First-principles data

* wurtzite ZnO [P63mc], As on Zn's site, charge +2, spin 1/2, about C3v symmetry, nucleus: Zn with 4 O at 1.94 to 2.16 Å, 3.35 Å from the atom with the most spin, mean of 3 alike: DD-PBE0 on HSE06 geometries (remark: this charge is never the stable one) quadrupole coupling eQVzz/h of ⁶⁷Zn 28.6 MHz, net spin on the atom (in its Voronoi cell) 0.003 electrons
* InGaZnO4 [P2/m], interstitial N, Ga and Zn ordered in rows, charge +2, spin 1/2, about Cs symmetry, nucleus: Zn with 3 O at 1.94 to 1.96 Å, 2.99 Å from the atom with the most spin, mean of 2 alike: PBEsol on HSE06 geometries quadrupole coupling eQVzz/h of ⁶⁷Zn 36.2 MHz, net spin on the atom (in its Voronoi cell) 0.007 electrons